First-principles data

According to r2SCAN+rVV10, As2OS2 (P-1) (orbitals: As O S) has an exfoliation energy of 21.2 meV/Å², a share of As s at the top of a free layer's filled states of 12 %, a share of As p at the top of a free layer's filled states of 17 %, a share of O s at the top of a free layer's filled states of 0.00 %, a share of O p at the top of a free layer's filled states of 19 % and a share of S s at the top of a free layer's filled states of 0.00 %. At the DFT (r2SCAN) level, Y2SiP (Cmcm) shows a density of 4.37 g/cm³, an energy above competing phases of 20 meV/atom, a cohesive energy of 5.45 eV/atom and a states at Fermi level of 0.29 per eV per atom. According to r2SCAN+rVV10, a (123) slab of scheelite-type AgReO4 has a surface energy of 0.45 J/m2. According to DFT (r2SCAN), intermetallic CoGa2Al6 (P-62m) has a formation energy of -0.12 eV/atom. According to r2SCANh, the calcium aluminum oxide Ca3Al2O6 (P2_1) has a net magnetic moment of 0.00 μB/atom. According to DFT (r2SCAN), YC (Fm-3m) has a bulk modulus of 130 GPa. According to Boltzmann equation in PET-MAD, on a structure that the potential relaxed and DFT didn't, the copper mercury indium selenide CuHg2InSe4 (I-4) (temperature: 300) has a share of the lattice thermal conductivity that is tunnelling between modes at 300 K by the Boltzmann equation in a learned potential of 12.11 %, a share of the heat-carrying phonons' scattering that is by four-phonon collisions at 300 K by the Boltzmann equation in a learned potential of 34.8 %, a free path beyond which half of the heat is carried at 300 K by the Boltzmann equation in a learned potential of 21.4 nm, a lattice thermal conductivity along a at 300 K by the Boltzmann equation in a learned potential of 0.71 W/(m K), a lattice thermal conductivity along b at 300 K by the Boltzmann equation in a learned potential of 0.71 W/(m K) and a lattice thermal conductivity along c at 300 K by the Boltzmann equation in a learned potential of 0.82 W/(m K). At the hybrid DFT (HSE06) level, the nickel vanadium oxide Ni2V4O9 (Cc) (temperature: 300) (remark: without scattering by spins) shows a lattice thermal conductivity in its best direction at 300 K by the Boltzmann equation in HSE06 of 9.67 W/(m K), a mean lattice thermal conductivity with one isotope of each element at 300 K by the Boltzmann equation in HSE06 of 8.57 W/(m K), a lattice thermal conductivity along a at 300 K by the Boltzmann equation in HSE06 of 9.49 W/(m K), a lattice thermal conductivity along b at 300 K by the Boltzmann equation in HSE06 of 8.74 W/(m K) and a lattice thermal conductivity along c at 300 K by the Boltzmann equation in HSE06 of 7.28 W/(m K). According to DFT (r2SCAN), AgIn (Pm-3m) has a spin polarisation of the current, negative for the minority spin of 0.00 %, a lowest plasma frequency of any direction of 9.44 eV, a highest plasma frequency of any direction of 9.44 eV, a resistivity times mean free path of 8.0 10⁻¹⁶ Ω m², a resistivity times mean free path, along the best axis of 8.0 10⁻¹⁶ Ω m² and a resistivity times mean free path, along the worst axis of 8.0 10⁻¹⁶ Ω m². At the r2SCAN+U level, Ca2Ti3O8 (C2/m) shows a bulk modulus of 140 GPa. At the DFT (r2SCAN) level, the platinum selenide Pt3Se4 (R-3m) shows a shear modulus of 29 GPa and a Young's modulus of 73 GPa. According to DFT (r2SCAN), DyCu3S3 (R-3) has a volume of 17.4 Å³/atom. At the hybrid DFT (HSE06) level, CuHg2AlS4 (I-4) shows a lattice thermal conductivity along a at 300 K by the Boltzmann equation in HSE06 of 1.40 W/(m K), a lattice thermal conductivity along b at 300 K by the Boltzmann equation in HSE06 of 1.40 W/(m K), a lattice thermal conductivity along c at 300 K by the Boltzmann equation in HSE06 of 1.26 W/(m K), a free path beyond which half of the heat is carried at 300 K by the Boltzmann equation in HSE06 of 86.9 nm, a mean lattice thermal conductivity with one isotope of each element at 300 K by the Boltzmann equation in HSE06 of 1.36 W/(m K) and a share of the heat-carrying phonons' scattering that is by four-phonon collisions at 300 K by the Boltzmann equation in HSE06 of 33.1 %. According to DFT (r2SCAN), the (110) surface of SnB4O7 (Pmn21) has a surface energy of 0.74 J/m2. At the anisotropic Eliashberg theory in r2SCAN level, Sc4BSe3 (Cmmm) shows a superconducting temperature by anisotropic Eliashberg theory in r2SCAN, with any correction for spin-orbit coupling of 0.0 K. At the r2SCANh level, BaTa2O6 (Pbam) shows a volume of 13.8 Å³/atom. According to r2SCAN+rVV10, Sc2SbTe (P63/mmc) has a density of 5.58 g/cm³, an energy above competing phases of -15 meV/atom, a cohesive energy of 4.72 eV/atom and a states at Fermi level of 0.61 per eV per atom. According to DFT (r2SCAN), the iron cobalt gallium silicide Fe2Co4GaSi (P4/mmm) has a largest atomic moment of 3.04 μB, a magnetisation of 1.44 T, a size of the spin polarisation at Fermi level of 100 % and a lead of parallel spins over the best other order of 268 meV per magnetic atom. According to DFT (r2SCAN), the lanthanum platinum germanide La2Pt3Ge (Pmm2) has a formation energy of -1.16 eV/atom. At the DFT (r2SCAN) level, defect zinc blende Si3P4 shows a density of 2.63 g/cm³, an energy above competing phases of 31 meV/atom and a cohesive energy of 4.08 eV/atom. At the DFT (r2SCAN) level, the (01-12) surface of Hf2Pt3Zn (P-3m1) shows a surface energy of 1.58 J/m2. According to hybrid DFT (HSE06), NdZnSbO (P4/nmm) (remark: without spin-orbit coupling) has a complexity factor of the electrons in HSE06 of 1.8, an electron mass in HSE06, in the lightest direction of 0.14 mₑ, an electron mass in HSE06, in the heaviest direction of 1.59 mₑ, a least vertical distance from the electrons' band to the next, near its edge, in HSE06 of 0.76 eV, an assured complexity factor of the electrons in HSE06 of 1.8 and an assured density-of-states mass of the electrons in HSE06 of 0.29 mₑ. According to DFT (r2SCAN), CdNpO4 (Cmmm) has a density of 8.15 g/cm³, an energy above competing phases of -50 meV/atom and a cohesive energy of 5.28 eV/atom. According to DFT (r2SCAN), a (105) slab of erbium iridium germanide ErIrGe2 (Immm) has a surface energy of 1.21 J/m2. At the DFT (r2SCAN) level, intermetallic HfMoRe2 (Fm-3m) shows a formation energy of -0.23 eV/atom. According to DFT (r2SCAN), a (100) slab of strontium lead oxide Sr2Pb3O8 (C2/m) has a surface energy of 0.75 J/m2. At the DFT (r2SCAN) level, Nb5Sb4 (I4/m) shows a width of the hyperbolic range of photon energy of 0.00 eV, a chroma C* of 2, a lightness L* of 75, a redness a* of 0.00, a yellowness b* of 2 and a least plasma energy over polarisations of 2.59 eV. At the G0W0@r2SCAN level, intermetallic Cu2HfGa (P6_3/mmc) shows a lifetime of electrons at 2 eV by G0W0 of 8.9 fs, an inelastic mean free path of electrons at 2 eV by G0W0 of 2.7 nm, an inelastic mean free path of electrons at 5 eV by G0W0 of 1.1 nm, a lifetime of holes at 2 eV by G0W0 of 6.1 fs and an inelastic mean free path of holes at 2 eV by G0W0 of 3.33 nm. At the perturbation theory (r2SCAN) level, MgZnS2 (Pna21) (temperature: 300, bands: hse06, carriers: holes, doping: 19) shows an electronic permittivity, as AMSET was given it of 4.5. According to DFT (r2SCAN), a (211) slab of platinum zinc germanide PtZnGe (F-43m) has a surface energy of 1.14 J/m2. At the DFT (r2SCAN) level, ZrFe3Si2 (Pmmn) shows a largest atomic moment of 2.76 μB, a magnetisation of 0.77 T, a size of the spin polarisation at Fermi level of 3 % and a lead of parallel spins over the best other order of -25 meV per magnetic atom. At the DFT (r2SCAN) level, FePd8 (I4/mmm) shows a net magnetic moment of 0.70 μB/atom.